Computed values

With LAK ΔSCF on r2SCAN geometries, we obtain for an O atom (neighbours Ga at 1.87 Å (which has 4 O), In at 2.07 Å (5 O), In at 2.13 Å (4 O); 3.26 Å from the defect) at an O vacancy (charge 0; the missing O was bonded to 2 In and 1 Ga; nearest metals In at 1.9 Å, In at 1.9 Å, Ga at 3.0 Å, In at 3.1 Å and Ga at 3.5 Å) in glassy InGaZnO4 (remark: not checked against measurements; a learned potential made the glass) an O 1s core-level shift (CLS) from the mean O binding energy in the pristine film of -0.46 eV.